DFT results

Cu(111) with an adatom, reaction Cu(tfac)2* → Cu(tfac)2(g) (tfac = trifluoroacetylacetonate) at the added Cu atom (originally bonded to 3 Cu), 1.37 nm² cell | RPBE//r2SCAN+rVV10 (remark: not checked against measurements; a state may be metastable; crowded by its periodic images) | desorption energy of the etching product: -1.45 eV
AlZr3 [Pm-3m], interstitial aluminum (Al(i)) | RPBE + transition-state theory with r2SCAN vibrations (remark: the same calculation in r2SCAN missed its lab check on diffusion in compounds; the barrier is too low for transition-state theory) | log10(D_defect / cm² s⁻¹) at 300 °C: -4.0